Simulation summary

a free-standing (001) film of 6 cation layers cut from monoclinic (P21/c) ZrO2, 2×1 cell, bare, doped with 2 In for Zr and 1 O vacancy per 54 Å² cell, dopants in the middle layers by r2SCAN+rVV10 (remark: not checked against measurements; the doped film is only metastable) → mean effective coordination number of In 5.55, mean bond length of In 2.147 Å, mean Bader charge of In 1.96 e, shortest distance from In to In 3.54 Å, shortest distance from In to O vacancy 2.09 Å, mean change in the bond vectors far from the dopants 0.14 Å